At the RPBE ΔSCF on r²SCAN+rVV10 geometries level, a Sr atom (bonded to 10 C) of gaseous bis(pentamethylcyclopentadienyl)strontium (Sr(C5Me5)2) (isolated, in vacuum) (remark: its lab check passed, but lacked some of these elements) shows a core-level Sr 3d5/2 binding-energy shift (relative to Sr bonded to 10 C in gaseous SrCp2) of -0.91 eV.
According to r²SCAN ΔSCF on r²SCAN+rVV10 geometries, a surface Sr atom (bonded to 8 O; 0.2 Å below the surface's top heavy atom; one of 8 alike) of bare tetragonal SrTiO3(001), SrO-ended (remark: its lab check passed, but had no case like this; the real surface's full reconstruction is left out) has a Sr 3d5/2 CLS relative to the substrate component of 0.87 eV, an initial-state contribution to the Sr 3d5/2 core-level shift relative to the substrate peak of 0.74 eV and a final-state (screening) contribution to the Sr 3d5/2 binding energy shift from the substrate line of 0.13 eV.